Calculated properties

GdBiO3 (gadolinium bismuth oxide) in P63cm, no. 185
functional: DFT-r2SCAN
ρ: 8.41 g/cm³
formation energy ΔE_cp relative to the most competing phases: 147 meV per atom
cohesive energy per atom: 5.35 eV atom⁻¹

Zn2BeSe3 (zinc beryllium selenide) in Cc, no. 9
functional: r2SCAN+rVV10
mean atomic volume: 20.5 Å^3/atom